Compound	Space group	Theory	Energy of mixing from Ba3Au2Zn2As4 and Sr3Au2Zn2As4 in the P-3m1 structure [meV/atom]
BaSr5Au4Zn4As8	C2/m	PBEsol	2.923